Simulation summary

With PBE0@PBE, we obtain for Sb substituting for Si in Si2N2O in Cmc21 (1 in 12) a theoretical occupied-unoccupied gap of 2.332 eV, a net spin magnetisation per cell of 1 Bohr magnetons and a maximum atom-resolved spin moment of 0.193 Bohr magnetons.
With HSE06, we obtain for a neutral nitrogen vacancy defect (site 4 of 8) in Ge$_3$N$_8$Si$_2$Sn in Pm (calculated in a cell of 28 atoms) a theoretical occupied-unoccupied gap of 0.000 eV.
With WC, we obtain for a neutral bismuth vacancy defect (site 1 of 2) in Bi$_4$CaCdO$_{12}$ in Pm (calculated in a cell of 36 atoms) a theoretical occupied-unoccupied gap of 0.000 eV.
With LDA, we obtain for S$_7$SeSn$_2$Zr$_2$ in Cm a theoretical occupied-unoccupied gap of 0.198 eV.
Calculations on a silicon atom occupying a gallium lattice site (site 3 of 4) in Ga$_4$SSe$_3$ in P3m1 (25% Si-doped) with PBE+D3(BJ) yield a theoretical occupied-unoccupied gap of 0.000 eV.
With PBE0@PBE, we obtain for S substituting for Se in cubic Na3SbSe4 in I-43m (1 in 16) a theoretical occupied-unoccupied gap of 2.562 eV.
With rev-vdW-DF2, we obtain for an antimony atom occupying a selenium lattice site in Cd$_2$SeTe in P$\bar{4}$m2 (25% Sb-doped) a theoretical occupied-unoccupied gap of 0.000 eV.
With rSCAN, we obtain for a neutral Si-on-Co antisite in IrCo3Si4 in R3 (32-atom cell) a theoretical occupied-unoccupied gap of 0.000 eV.
Calculations on a neutral germanium-on-tin antisite defect (site 1 of 2) in Ge$_3$Si$_2$Sn in P3m1 (calculated in a cell of 48 atoms) with GGA-PBEsol yield a theoretical occupied-unoccupied gap of 0.000 eV.
Calculations on a zinc atom occupying a gallium lattice site in BGaP$_2$ in P3m1 (substituted fraction x = 1/9) with GGA-PBEsol yield a theoretical occupied-unoccupied gap of 0.000 eV.
Calculations on Hf$_3$S$_3$Se$_7$Zr$_2$ in P3m1 with LDA yield a theoretical occupied-unoccupied gap of 0.153 eV and a theoretical largest energy gap near the Fermi level of 0.209 eV.
With GGA-PBE, we obtain for a neutral aluminum vacancy defect (site 3 of 3) in Al$_3$As$_5$Ga$_3$N in Pmm2 (calculated in a cell of 24 atoms) a theoretical occupied-unoccupied gap of 0.000 eV.